DFT results

PET-OMAD-S (machine-learned potential) predicts that Ba4Pd2Au in R-3m (remark: without LO-TO splitting) has an ω_max(Γ) of 84 cm-1.
PET-OMat-S+D3(BJ) (machine-learned potential) gives C10H12O8 in P-1, no. 2 (at p = 6 GPa) (remark: doubtful: it relaxed to a cell whose proportions differ from the given one's by over 8%; without LO-TO splitting) an ω_max(Γ) of 3194 cm-1.
PET-OMat-S (machine-learned potential) gives Co3NbNi3Ta in Amm2, no. 38 (remark: without LO-TO splitting) an ω_max(Γ) of 276 cm-1.
MACE-MPA-0 (machine-learned potential) gives ordered NaTa0.5Nb0.5O3 in R3, no. 146 (remark: without LO-TO splitting) an ω_max(Γ) of 906 cm-1.